Computed values

crystal & case & functional & remark & initial-state O 1s binding-energy shift (relative to its element's mean in the defect-free film) [eV] & initial-state O 1s binding-energy shift (relative to the same atom without the defect) [eV] \\
\hline
a-In–Ga–Zn–O with cation ratio In:Ga:Zn = 4:1:1 & O atom (bonded to 3 In; 2.94 Å from the defect) at an O vacancy (charge 0; the missing O was bonded to 4 In; nearest metals In at 1.6 Å, In at 2.0 Å, In at 2.2 Å, In at 2.6 Å and Ga at 3.7 Å) & r²SCAN & not checked against measurements; a learned potential made the glass; it may ionize in a larger cell; with the core hole its sign may differ & -0.38 & 0.24 \\
amorphous InZnO_x (In/Zn = 1/3) & O atom (bonded to 1 In and 3 Zn; 3.24 Å from the defect) at an O vacancy (charge 0; the missing O was bonded to 1 In and 3 Zn; nearest metals Zn at 1.8 Å, Zn at 1.8 Å, Zn at 1.8 Å, In at 2.2 Å and Zn at 3.1 Å) & r²SCAN & not checked against measurements; a learned potential made the glass; includes a lasting rearrangement of the glass; with the core hole its sign may differ & 0.20 & 0.13 \\
a-In–Ga–Zn–O with cation ratio In:Ga:Zn = 1:4:1 & O atom (bonded to 3 Ga; 2.94 Å from the defect) at an O vacancy holding one H (charge +1; as H on metal; the missing O was bonded to 3 Ga; nearest metals Ga at 1.8 Å, Ga at 2.0 Å, Ga at 2.2 Å, Ga at 3.1 Å and Zn at 3.1 Å) & r²SCAN & not checked against measurements; a learned potential made the glass; without the cell's charged background, about 0.2 eV higher per unit of positive charge; with the core hole its sign may differ & -0.03 & 0.02 \\
InGaZnO$_4$ (amorphous) & O atom (bonded to 1 In, 1 Ga and 2 Zn; to 1 In, 1 Ga and 1 Zn without the defect; 2.37 Å from the defect) at an O vacancy holding one H (charge +1; as H on metal; the missing O was bonded to 1 Ga and 2 Zn; nearest metals Zn at 1.9 Å, Zn at 2.1 Å, Ga at 2.1 Å, Zn at 2.8 Å and In at 3.3 Å) & r²SCAN & not checked against measurements; a learned potential made the glass; includes a lasting rearrangement of the glass; without the cell's charged background, about 0.2 eV higher per unit of positive charge; with the core hole its sign may differ & 0.30 & 0.58 \\